Simulation summary

When CoTiV4O12 (C2, no. 5) is calculated with r2SCAN+U and HSE06, the static dielectric constant κ is 23.4.

We ran r2SCAN+U and HSE06 on Ba2YFe3O8 (P4/mmm, no. 123) and found that its static dielectric constant κ is 22.8.

We ran DFT (r2SCAN) on K2Te2O5 (P2_1/c, no. 14) and found that its static dielectric constant κ is 13.1.

We ran PBEsol+U on NaBa3IrO6 (R-3c) and found that its static dielectric constant κ is 17.4.

We ran DFT (r2SCAN) on Ba2AuScO6 (Fm-3m, no. 225) and found that its static dielectric constant κ is 22.9.

We ran DFT (r2SCAN) on Lu3BiO3 (C2/m, no. 12) and found that its static dielectric constant κ is 27.6.

When Bi2Mg4O9 (P-3c1) is calculated with DFT (r2SCAN), the static dielectric constant κ is 11.1.

We ran r2SCAN+U and HSE06 on Sr3Mn2NbO9 (P-3m1, no. 164) and found that its static dielectric constant κ is 33.4.

We ran DFT (r2SCAN) on monoclinic Ga2O3 and found that its static dielectric constant κ is 10.9. Measurements on Ga2O3 (C2/m) find a static permittivity of 10 (β, monoclinic).

We ran r2SCAN and r2SCAN+rVV10 on Sr2CaTe3 (P-3m1) and found that its static dielectric constant κ is 10.5.

We ran DFT (r2SCAN) on MgPdF6 (R-3, no. 148) and found that its static dielectric constant κ is 5.0.

When Sr5Ca3Te8 (R-3m, no. 166) is calculated with r2SCAN and r2SCAN+rVV10, the static dielectric constant κ is 10.7.

We ran DFT (r2SCAN) on chalcopyrite CuBSe2 and found that its static dielectric constant κ is 9.9.

When sulvanite-type Cu3TaSe4 is calculated with DFT (r2SCAN), the static dielectric constant κ is 6.8.

We ran r2SCAN and r2SCAN+rVV10 on YMgScSe4 (Imma) and found that its static dielectric constant κ is 13.5.

We ran DFT (r2SCAN) on MgF2 (I4_1/amd, no. 141) and found that its static dielectric constant κ is 4.4. In the lab, MgF2 (phase not stated) shows a static permittivity of 5.5 (at radar frequencies).